{"compound": "CoPt3Ni3", "space_group": "Imm2", "method": "DFT (PBEsol)", "lowest zone-center optical phonon frequency (negative if imaginary) [cm⁻¹]": 64.29}
{"compound": "TaMnFeSn", "space_group": "F-43m", "method": "PET-OMat-S (machine-learned potential)", "lowest zone-center optical phonon frequency (negative if imaginary) [cm⁻¹]": 153.8}